Calculated properties

According to PBE, the (100) surface of PdAuSn8 (space group C222) (13.2 Å film) has a surface energy per unit area of 0.58 J/m^2.